Simulation summary

At the r²SCAN level, the (010) orthorhombic YCuO3 surface (Pbcm, #57) (terminated by YO2 over Cu) shows an outward relaxation of surface Y atoms relative to the slab center of -0.22 Å and an outward relaxation of surface O atoms relative to the slab center of 0.05 Å.
According to r²SCAN, the (10-10) trigonal Ba3Bi2TeO9 surface (P-3c1, #165) (terminated by O over BaBi) has an outward relaxation of surface O atoms relative to the slab center of -0.26 Å.
At the r²SCAN level, the (100) monoclinic ScZr5N4 surface (C2/m, #12) (terminated by Zr2N over ScZrN2) shows an outward relaxation of surface Zr atoms relative to the slab center of -0.08 Å and an outward relaxation of surface N atoms relative to the slab center of 0.04 Å.
According to r²SCAN, the (100) beta-platinum dioxide surface (terminated by O over Pt) has an outward relaxation of surface O atoms relative to the slab center of 0.03 Å.
At the r²SCAN level, the (130) orthorhombic Ca3C3Cl2 surface (Cmcm, #63) (terminated by Cl over Ca) shows an outward relaxation of surface Cl atoms relative to the slab center of 0.27 Å.
At the r2SCAN+rVV10 level, the (110) tetragonal Al2SiTe surface (I-42d, #122) (terminated by Al over SiTe) shows an outward relaxation of surface Al atoms relative to the slab center of -0.64 Å.
According to r²SCAN, the (011) monoclinic Cs2Na3TlO4 surface (P21/c, #14) (terminated by O over Na) has an outward relaxation of surface O atoms relative to the slab center of -0.51 Å.
At the r²SCAN level, the (201) tetragonal ZrP2S6 surface (P42/m, #84) (terminated by S over S) shows an outward relaxation of surface S atoms relative to the slab center of -0.20 Å.
According to r²SCAN, the (100) monoclinic Ca4Ni3C5 surface (C2/m, #12) (terminated by Ca over C) has an outward relaxation of surface Ca atoms relative to the slab center of -0.33 Å.
According to r²SCAN, the (10-110) rhombohedral Ba2CaB6O12 surface (R-3c, #167) (terminated by O over O and O) has an outward relaxation of surface O atoms relative to the slab center of -0.39 Å.
At the r²SCAN level, the (010) surface of IrIn2 (Fddd) (ending in half a plane of Ir2In2 over In) shows an outward relaxation of surface Ir atoms relative to the slab center of -0.37 Å and an outward relaxation of surface In atoms relative to the slab center of 0.11 Å.
At the r²SCAN level, the (111) cubic Co2NbSn surface (terminated by a half-occupied layer of Nb over Co) shows an outward relaxation of surface Nb atoms relative to the slab center of -0.28 Å.
At the r²SCAN level, the (010) orthorhombic Sc2Mo3Ge4 surface (Pnma, #62) (terminated by Ge over Sc) shows an outward relaxation of surface Ge atoms relative to the slab center of 0.06 Å.
At the r²SCAN level, the (100) surface of K4ThMo4O16 (I41/a) (ending in O (out of MoO) over K, O, Mo (out of MoO) and 2 O) shows an outward relaxation of surface O atoms relative to the slab center of 0.09 Å.
According to r²SCAN, the (101) tetragonal NaPrTiO4 surface (P4/nmm, #129) (terminated by O over Pr) has an outward relaxation of surface O atoms relative to the slab center of -0.07 Å.
At the r²SCAN level, the (001) tetragonal CaAu2Si2 surface (I4/mmm, #139) (terminated by a half-occupied layer of Au over Si) shows an outward relaxation of surface Au atoms relative to the slab center of -0.43 Å.
At the r²SCAN level, the (112) face of tetragonal KAgF4 (potassium tetrafluoroargentate(III)) (I4/mcm, #140) (terminated by F over 2 F) shows an outward relaxation of surface F atoms relative to the slab center of -0.12 Å.
According to r²SCAN, the (111) surface of Heusler Pd2HfSn (Fm-3m) (ending in half a plane of Sn over Pd) has an outward relaxation of surface Sn atoms relative to the slab center of -0.20 Å.
At the r²SCAN level, the (001) tetragonal Ho2Au2Sn surface (P42/mnm, #136) (terminated by a half-occupied layer of Sn over Au) shows an outward relaxation of surface Sn atoms relative to the slab center of -0.48 Å.
At the r²SCAN level, the (101) α-molybdenum disilicide surface (I4/mmm, #139) (terminated by Si over Mo) shows an outward relaxation of surface Si atoms relative to the slab center of -0.17 Å.
According to r²SCAN, the (0001) surface of Mg4Pd3Au (R-3m) (ending in half a plane of Au over Mg) has an outward relaxation of surface Au atoms relative to the slab center of -0.33 Å.
At the r2SCAN+rVV10 level, the (20-1) monoclinic CrTi2S6 surface (C2/m, #12) (terminated by 3 S over CrTi2) shows an outward relaxation of surface S atoms relative to the slab center of 0.04 Å.
According to r2SCAN+rVV10, the (100) tetragonal Mg2Cd3TeS4 surface (I-4m2, #119) (terminated by Mg2Cd3TeS4 over Mg2Cd3TeS4) has an outward relaxation of surface Mg atoms relative to the slab center of -0.42 Å and an outward relaxation of surface Te atoms relative to the slab center of 0.53 Å.
According to r²SCAN, the (100) orthorhombic Hg2ZnO3 surface (Cmc21, #36) (terminated by Hg over O) has an outward relaxation of surface Hg atoms relative to the slab center of -0.20 Å.
At the r²SCAN level, the (101) surface of Ba(OH)Br (Pnma) (ending in Br over H) shows an outward relaxation of surface Br atoms relative to the slab center of -0.01 Å.
At the r²SCAN level, the (11-20) rhombohedral Bi6SeO12 surface (R-3, #148) (terminated by Bi over O and BiO) shows an outward relaxation of surface Bi atoms relative to the slab center of -0.19 Å.
At the r²SCAN level, the (211) surface of TbVB4 (Pbam) (ending in TbVB4 over TbVB4) shows an outward relaxation of surface Tb atoms relative to the slab center of 0.10 Å and an outward relaxation of surface V atoms relative to the slab center of -0.10 Å.
According to r²SCAN, the (10-10) D019 MoIr3 surface (terminated by 2 Ir over MoIr) has an outward relaxation of surface Ir atoms relative to the slab center of -0.13 Å.
According to r²SCAN, the (001) surface of TlH2PO4 (P21/c) (ending in O over H, O and Tl) has an outward relaxation of surface O atoms relative to the slab center of 0.03 Å.
At the r²SCAN level, the (103) surface of ThCr2Si2-type SrCo2Si2 (I4/mmm) (ending in Co over Si) shows an outward relaxation of surface Co atoms relative to the slab center of -0.39 Å.
At the r²SCAN level, the (010) monoclinic Y2RhSi2 surface (C2/m, #12) (terminated by Y2RhSi2 over Y2RhSi2) shows an outward relaxation of surface Y atoms relative to the slab center of -0.04 Å, an outward relaxation of surface Rh atoms relative to the slab center of -0.21 Å and an outward relaxation of surface Si atoms relative to the slab center of 0.00 Å.
At the r2SCAN+U level, the (11-20) surface of CuCrO2 (P63/mmc) (ending in CuCrO2 over CuCrO2) shows an outward relaxation of surface Cu atoms relative to the slab center of -0.18 Å, an outward relaxation of surface O atoms relative to the slab center of -0.05 Å and an outward relaxation of surface Cr atoms relative to the slab center of -0.16 Å.